Calculated properties

At the HSE06 with spin–orbit coupling level, the In0.1875Al0.3125Ga0.5As–InAlAs (In content 12.5%) heterointerface, strained to GaAs (001) shows a barrier height for electrons going from the first layer to the second layer of -0.008 eV, a barrier height for holes going from the first layer to the second layer of 0.327 eV, a calculated bandgap of the first layer of 1.550 eV and a calculated bandgap of the second layer of 1.869 eV.
According to r2SCAN+rVV10, GdNbO4(110) (C2/c) on top of HgCdTe2(100) (P-4m2) [zincblende (110)] has a work of separation of 0.45 J m⁻², a shortest nearest-neighbour distance across the interface of 2.31 Å and an interfacial dipole energy of -1.11 eV.